Simulation summary

When PCl3 adsorbed on bare Si(100), with buckled dimers (p(2×2)) (coverage 0.85 per nm², intact) is calculated with r²SCAN+rVV10 (remark: at best metastable, as a reacted form is lower in r2SCAN+rVV10), the surface distortion energy is 0.13 eV, the adsorbate distortion energy is 0.11 eV, the adsorbate-surface interaction energy relative to the deformed fragments is -1.34 eV, the adsorption energy contribution from nonlocal vdW correlation is -0.32 eV, the change in zero-point vibrational energy on adsorption is 0.03 eV and the highest harmonic wavenumber of the adsorbate is 529 cm-1.